{"formula": "β-Si3N4(0001) (NH2: 6.0 nm⁻², NH: 6.0 nm⁻²)", "case": "band of the N-H stretch of hydrogen-bonded NH2 bonded to two Si (the lower in wavenumber of 2 such; one mode per cell) at the reacting site before the step N-MoF5* + N2H4 → N-MoF4(NHNH2)* + HF (earlier: MoF6 binds at N-H and loses F as HF; one surface proton had also moved), 1.5 nm² cell", "xc": "r²SCAN+rVV10", "average length of the bonds undergoing the stretching vibration [Å]": 1.049, "Cartesian interatomic force constant along the bond [eV/Å²]": 28.6, "H-bond contact distance between H and N [Å]": 1.95}
{"formula": "amorphous-phase InGaZnO4", "case": "O atom (bonded to 1 In, 1 Ga and 2 Zn at 1.83 to 2.23 Å), defect-free, quenched sample 8", "xc": "LAK on r²SCAN geometries", "remark": "such values missed their lab check; a learned potential made the glass", "¹⁷O quadrupolar coupling constant C_Q [MHz]": 3.02}
{"formula": "the reaction H2* → 2 H* on Si-terminated hexagonal MoSi2(10-11)", "xc": "harmonic transition-state theory on RPBE//rev-vdW-DF2", "log10 k_f(200 °C) in s⁻¹": 1.9, "log10 k_f(300 °C) in s⁻¹": 3.2, "log10 k_f(400 °C) in s⁻¹": 4.1, "log10 of the reverse rate constant in s⁻¹ at 300 °C, per site at unit coverages": 1.2, "base-10 logarithm of the reactive sticking coefficient at 300 °C": -8.7}
{"formula": "(110) face of bare molybdenum", "case": "ordered monolayer of the phosphonic acid C4H11O3P (R-PO(OH)2 → RPO3H* + ½ H2, R = butyl), 4.77 molecules per nm², 1 per cell", "xc": "optB88-vdW on rev-vdW-DF2 geometries", "remark": "not checked against measurements", "average reaction energy per adsorbate (uncoated surface and gas as reference, negative = favourable) [eV]": -3.33}
{"formula": "monoclinic hafnium oxide", "sg": "P2_1/c", "case": "N-Li pair (N_O–Li_i), in its lowest form at each charge", "xc": "DFT-HSE06", "remark": "the pair may not be bound; not checked against measurements", "trace of the relaxation volume tensor for q = +3, E_F at the VBM [Å³]": 6.2, "relaxation volume in charge state +3 with the Fermi level at the conduction band minimum [Å³]": 6.4}
{"formula": "amorphous ternary oxide containing indium and zinc in a mole ratio of 5 to 1", "case": "In atom (bonded to 5 O at 1.99 to 2.32 Å), defect-free, quenched sample 1", "xc": "LAK on r²SCAN geometries", "remark": "such values missed their lab check, which had only other elements; a learned potential made the glass; the sign means little, as η is near 1", "quadrupole coupling constant C_Q of ¹¹⁵In [MHz]": 132}
{"formula": "Si(100)-(2×1), with one H on each dimer atom", "case": "reaction Si-H* + Ge2H6 → Si-GeH3* + GeH4, 1.18 nm² cell, gas at 10 Pa", "xc": "transition-state theory on r²SCAN+rVV10", "remark": "this method missed its lab check on sticking probabilities; an upper limit; with estimated vibrations", "log10(net TOF / s⁻¹) at 150 °C, without competing reactions": -23.5, "log10(net TOF / s⁻¹) at 250 °C, without competing reactions": -18.9, "log10(net TOF / s⁻¹) at 350 °C, without competing reactions": -15.7, "log10(net TOF / s⁻¹) at 450 °C, without competing reactions": -13.4}
{"formula": "α-quartz silica", "sg": "P3_221", "case": "F incorporated on the O sublattice (F_O), net spin 1 μB at charge 0 and 0 μB at charge -1, in a metastable form at charge 0", "xc": "DFT-r2SCAN", "remark": "one charge is never the lowest (negative U); it has rearranged away from the named sites; one vibration describes it poorly; such barriers missed their lab check, and real ones can be far lower", "ΔE_b for electron capture, q = 0 (classical, from potential energy curves along the configuration coordinate) [eV]": 0.01, "Marcus activation energy for electron capture by the defect in charge state 0 [eV]": 0.00, "classical hole capture barrier at charge -1 from the configuration coordinate diagram [eV]": 0.50, "Marcus hole-capture barrier, q = -1 [eV]": 0.10}
{"formula": "diamond-cubic germanium", "sg": "Fd-3m", "case": "P-P pair (P_Ge–P_Ge), at the measured lattice, charge 0", "xc": "DFT-r2SCAN", "Ge Bader charge averaged over 6 atoms located 3.1 Å from the center of the defect [e]": 0.18, "Ge Bader charge averaged over 4 atoms located 4.1 Å from the center of the defect [e]": 0.00, "Ge Bader charge averaged over 6 atoms located 5.1 Å from the center of the defect [e]": 0.01}
{"formula": "bare platinum(111)", "case": "reaction HfCp2Cl2 → C10H9Cl2Hf* + H* (by C-H scission; HfCp2Cl2 = dichlorobis(cyclopentadienyl)hafnium), 1.07 nm² cell", "xc": "RPBE//r²SCAN+rVV10", "remark": "r2SCAN+rVV10 missed its lab check on barriers; a lower path may exist; its electronic state is in doubt", "transition-state energy referenced to the reactants at infinite separation [eV]": 1.81}
{"formula": "HfO2 on In3GaZn2O8 (both amorphous)", "case": "added N atom (bonded to 1 H at 1.02 Å, 1 Zn at 2.07 Å and 3 In at 2.15 to 2.36 Å; 2.6 Å into the amorphous In3GaZn2O8 from the interface) at N on O's site with added H (charge 0; 2.4 Å into the amorphous In3GaZn2O8 from the interface) in a stack", "xc": "r²SCAN ΔSCF on HSE06 geometries", "remark": "atoms' shifts narrowly missed their lab check; one small model of the interface; a lower structure may be missing", "N 1s photoelectron binding energy E_b (from the a-In3GaZn2O8 valence-band top, scale anchored to one experimental line) [eV]": 395.47}
{"formula": "IrAl", "sg": "Pm-3m", "case": "free-standing 1.84 nm diameter [110] nanowire, 84 atoms per repeat, as Al42Ir42, 300 K, current along the wire", "xc": "DFT-r2SCAN", "remark": "not checked against measurements; the k-mesh may miscount a channel", "conductance in the ballistic limit (Fermi energy shifted by -0.2 eV) [G₀]": 12.1, "conductance in the ballistic limit (Fermi energy shifted by -0.1 eV) [G₀]": 11.8, "conductance in the ballistic limit (Fermi energy shifted by +0.1 eV) [G₀]": 12.4, "conductance in the ballistic limit (Fermi energy shifted by +0.2 eV) [G₀]": 13.1}
{"formula": "amorphous ternary oxide containing indium and gallium in a mole ratio of 1 to 5", "case": "O atom (bonded to 3 Ga; 2.59 Å from the defect) at an O vacancy (charge 0; the missing O was bonded to 3 Ga; nearest metals Ga at 1.5 Å, Ga at 1.6 Å, Ga at 2.3 Å, In at 3.1 Å and Ga at 3.4 Å)", "xc": "DFT-r2SCAN", "remark": "not checked against measurements; a learned potential made the glass; with the core hole its sign may differ", "O 1s binding energy shift in the initial-state approximation, relative to the O mean in the pristine film [eV]": 0.54, "O 1s binding energy shift without final-state effects, relative to the same atom in the absence of the defect [eV]": 0.29}
{"formula": "OH/4H-SiC(0001) (1 OH on every top-layer Si)", "case": "Si atom (in C3H9Si; bonded to 3 C, and to O of the surface) of the adsorbed product of the step O-H* + SiMe3(NMe2) → O-SiMe3* + HNMe2, coverage 1.02 per nm²", "xc": "r²SCAN ΔSCF on r²SCAN+rVV10 geometries", "remark": "not checked against measurements; an idealized termination; the product may have lower forms", "Si 2p3/2 binding energy shift with respect to Si bound to one N and 3 C in gaseous (dimethylamino)trimethylsilane [eV]": -0.10, "initial-state part of the Si 2p3/2 shift (relative to Si bonded to N and 3 C in gaseous SiMe3(NMe2)) [eV]": 0.89, "final-state (screening) part of the Si 2p3/2 shift (relative to Si bonded to N and 3 C in gaseous SiMe3(NMe2)) [eV]": -0.99}
{"formula": "BH2 adsorbed on Ir(111) with an B precoverage of 21.3 nm⁻²", "case": "1.03 nm² cell", "xc": "rev-vdW-DF2", "remark": "the search may have missed a lower arrangement of the layer", "net QTAIM charge on the adsorbate [e]": 0.22, "ΔWF on adsorption [eV]": 0.21, "ω_max of the adsorbate (harmonic) [1/cm]": 2519}
{"formula": "substrate-free 1L 2H-MoSe2 containing an intralayer Se interstitial", "xc": "r²SCAN+rVV10", "remark": "the same atoms are lower as another defect; not checked against measurements", "formation energy in the neutral charge state (μ_Se from bulk Se) [eV]": 5.47, "E_f (q = 0, Mo-rich) [eV]": 6.50, "E_f (q = 0, Se-rich) [eV]": 5.47}
{"formula": "polar orthorhombic (Pca21) HfO2 with Ce on 6.25% of the cation sites", "case": "(111) film at -2% biaxial strain, one quasi-random Hf30Ce2O64 cell", "xc": "DFT-PBEsol", "remark": "not checked against measurements", "calculated VBM–CBM gap (counting any defect levels) [eV]": 2.17}
{"formula": "amorphous ternary oxide containing gallium and zinc in a mole ratio of 1 to 1", "case": "O atom (bonded to 1 Ga and 2 Zn; 3.30 Å from the defect) at an O vacancy (charge 0; the missing O was bonded to 2 Ga and 1 Zn; nearest metals Zn at 1.6 Å, Ga at 1.6 Å, Ga at 2.7 Å, Zn at 3.7 Å and Ga at 3.7 Å)", "xc": "HSE06 on r²SCAN geometries", "remark": "such values missed their lab check; a learned potential made the glass", "¹⁷O quadrupolar coupling constant C_Q [MHz]": 2.87}
{"formula": "bare Cu(111)", "case": "C atom (in C6H6N; bonded to H and 2 C; one of 4 alike) of the adsorbed product of the step aniline → NHPh* + H* (aniline dissociates at a bond to H), coverage 1.14 per nm²", "xc": "r²SCAN ΔSCF on r²SCAN+rVV10 geometries", "remark": "not checked against measurements; the product may have lower forms", "C 1s core-level shift relative to C bonded to H and 2 C in gas-phase aniline (heavy-atom neighbors at 1.39 and 1.40 Å), with the work function of the adsorbate-free surface added [eV]": -0.83, "initial-state part of the C 1s shift (relative to C bonded to H and 2 C in gaseous aniline, 1.39 and 1.40 Å from its heavy neighbours, after adding the adsorbate-free surface's work function) [eV]": 1.57, "final-state (screening) part of the C 1s shift (relative to C bonded to H and 2 C in gaseous aniline, 1.39 and 1.40 Å from its heavy neighbours, after adding the adsorbate-free surface's work function) [eV]": -2.40}
{"formula": "reactant complex of the gas-phase reaction CH3C(O)OH + SiCl(OSiH3)3 → HCl + Si(OSiH3)3(OC(O)(CH3))", "case": "singlet; second reactant: a molecular model of a chloride; surface modeled: silica", "xc": "PW6B95-D3(BJ)//ωB97X-D3(BJ)", "remark": "not checked against measurements", "enthalpy at 298 K with respect to the infinitely separated reactants [kJ/mol]": -36.2}
{"formula": "Zn+Zr co-substituted rocksalt GaN (cation-site fractions: 25% Zn, 25% Zr)", "case": "stress-free, one quasi-random Ga24Zn12Zr12N48 cell", "xc": "DFT (LDA)", "remark": "not checked against measurements", "unit-cell dimension a [Å]": 4.327}
{"formula": "bare α-Al2O3(0001)", "case": "ordered monolayer of the phosphonic acid C2H7O3P (R-PO(OH)2 → RPO3H* + H*, R = ethyl, H* on a surface anion)", "xc": "r²SCAN+rVV10 on rev-vdW-DF2 geometries", "remark": "this kind of calculation missed its lab check; at one density or more, protons moved, so the layer isn't quite the equation's product; at one density or more, includes a rearrangement of the surface", "optimal packing density among 2.56, 3.41 and 5.11 (lowest energy per molecule) [molecules/nm²]": 2.56}
{"formula": "wurtzite AlN with Zn on 8.33% of the cation sites and Ti on 8.33% of the cation sites", "case": "(0001) film at -3% biaxial strain, one quasi-random Al40Zn4Ti4N48 cell, single domain", "xc": "DFT (LDA)", "remark": "the same calculation in r2SCAN+rVV10 missed its lab check", "effective piezoelectric coefficient d33,f of a clamped film along the film normal [pm/V]": 2.98}
{"formula": "clean (0001) surface of ruthenium", "case": "surface Ru atom (bonded to H and 9 Ru, and to Ge of the adsorbate; 0.1 Å above the adsorbate-free surface's top heavy atom; one of 3 alike) beside reacted GeH4 (split into GeH (on Ru) and 3 × H (on Ru)), coverage 0.99 per nm²", "xc": "r²SCAN on r²SCAN+rVV10 geometries", "remark": "other products may be lower", "ground-state q_Bader(Ru) [e]": -0.06, "Bader atomic charge q(Ru) in the core-hole final state, hole charge counted [e]": -0.35}
{"formula": "β polymorph of Ga2O3 (C2/m) with 6.3×10²⁰ fluorine atoms per cm³ in place of 1.11% of its oxygen atoms", "case": "periodic array of neutral dopants, site beside 3 Ga (1 of them tetrahedral), at the undoped r2SCAN lattice, site symmetry m, no spin-orbit coupling", "xc": "TASK on r²SCAN geometries", "remark": "the same calculation in HSE06 missed its lab check; another form is close in energy, and other methods may prefer it", "calculated band gap change of the undoped host at the same electron concentration in a jellium background [eV]": -0.024, "absorption-edge upshift ΔE (undoped host + jellium, same electron concentration n) [eV]": 0.761, "electron optical effective mass (undoped host, same electron concentration, jellium background) [mₑ]": 0.405, "unscreened Drude plasma energy with the dopants replaced by jellium at the same free-electron density [eV]": 1.47}
{"formula": "the aqueous cleavage of the Si-N bond of Si(NH2)2F-NHSiH3 (a cluster model of silicon nitride) by water", "case": "2 further explicit waters, in pure water, associative path", "xc": "LC-ωPBE-D3(BJ)/SMD//B3LYP-D4", "remark": "this method missed its lab check; in ωB97M-V/SMD it lies below a neighboring minimum, so is no barrier from that side", "ΔG(TS3, H transfer) vs. separated reactants at 25 °C [kJ/mol]": 24.5, "fourth transition-state free energy with respect to infinitely separated reactants (hydrogen transfer, 25 °C) [kJ/mol]": 22.8}
{"formula": "TaNi2Te2", "sg": "Pnma", "case": "r2SCAN structure, axes b < a < c", "xc": "LAK + Boltzmann transport with a constant mean free path", "remark": "the same calculation in r2SCAN missed its lab check; without dispersion, so weakly bound layers or chains may lie too far apart; the mean Hall coefficient's sign depends on the scattering that is assumed; so anisotropic that a polycrystal's value can lie far from the mean; numerically unsure, as it hardly conducts in one direction", "low-field Hall coefficient R_0 for H ∥ a at T = 295 K [×10⁻¹⁰ m³/C]": 8.23, "normal Hall coefficient at 295 K (low field along b, negative for n-type conduction) [×10⁻¹⁰ m³/C]": -18.6, "ordinary weak-field Hall coefficient at 295 K with the field along the c axis (negative for electron-like carriers) [×10⁻¹⁰ m³/C]": 6.08, "directionally averaged low-field Hall coefficient R_0 at T = 295 K [×10⁻¹⁰ m³/C]": -1.42}
{"formula": "Al(N(CH3)2)F* → AlF* + N(CH3)2* on the Al-terminated RuAl(100) surface", "xc": "r²SCAN+rVV10//rev-vdW-DF2", "remark": "the same calculation in rev-vdW-DF2 missed its lab check", "reaction barrier measured from the adsorbed reactant [eV]": 1.30}
{"formula": "amorphous In-Ga-Zn oxide (In:Ga:Zn = 1:3:2)", "case": "metal with a share of the trapped electrons at an O vacancy holding one H (charge -1; with two electrons trapped on metals)", "xc": "r²SCAN ΔSCF", "remark": "not checked against measurements; a learned potential made the glass; without the cell's charged background, about 0.2 eV higher per unit of positive charge; some sites may ionize in a larger cell; some sites aren't minima in HSE06; some sites include a lasting rearrangement of the glass; most sites are probably less stable than at charge +1", "average Ga 2p chemical shift at 14 gallium sites from the mean gallium binding energy in the defect-free film [eV]": -0.57, "Ga 2p BE shift vs. the defect-free film's Ga mean (lowest of 14 Ga sites) [eV]": -1.29, "maximum ΔE_B(Ga 2p) over 14 Ga-occupied sites, referenced to the mean for Ga in the defect-free film [eV]": 0.08}
{"formula": "gas-phase DEA reaction CHI + e⁻ → CI⁻ + H", "xc": "r²SCAN-D4//ωB97X-D3(BJ)", "remark": "not checked against measurements; a ground state's spin is unsure", "reaction threshold energy from thermochemistry at 0 K [eV]": 1.42}
{"formula": "O vacancy with added H and F near the a-HfO2/a-InGaZn4O7 interface", "case": "0.6 Å into the amorphous InGaZn4O7 from interface 1", "xc": "HISS", "remark": "one site in one model; not checked against measurements", "binding energy (positive if bound) relative to a free H atom and a free F atom (charge +1 before and after) [eV]": 5.92, "binding energy (positive if bound) relative to a free H atom and a free F atom (charge 0 before and after) [eV]": 7.87}
{"formula": "elementary step RhCl(PF3)2* → RhCl(PF3)* + PF3* on Si-terminated RhSi(011) in the MnP structure (b < a < c setting)", "xc": "rev-vdW-DF2", "remark": "it probably has a faster way to split", "Rh-P bond length in the transition state (breaking bond) [Å]": 2.94, "absolute value of the transition-state imaginary frequency, frozen slab [1/cm]": 51, "q_ads(TS), net Bader charge [e]": -1.04, "ZPVE correction to the forward barrier height [eV]": -0.01}